According to r²SCAN on r²SCAN+rVV10 geometries, a surface Al atom (bonded to 2 O, and to F and C of the adsorbate; 0.1 Å above the adsorbate-free surface's top heavy atom) beside reacted CF2 (split into CF (on Al and O) and F (on Al)) on bare amorphous Al2O3 (coverage 0.90 per nm²) (remark: one small patch, and a learned potential made the glass; other products may be lower) has a ground-state Bader charge of Al of 2.45 e and a q_Bader(Al) with the core hole (hole charge included) of 2.88 e.